Computed values

When substitutional C on the O site in the TiN(001)/m-HfO2(010)/TiN(001) MIM stack, O-rich by 3.7 per nm² (9.9 Å from the electrode's outer plane at interface 1, in the monoclinic HfO2, at a site bonded to 3 Hf, 9.4×10¹³ per cm²) is calculated with r2SCAN (remark: one site in one model; not checked against measurements), the energy to form the defect with electrons exchanged at the electrode Fermi level and atoms with graphite and free O2 molecules is 9.00 eV.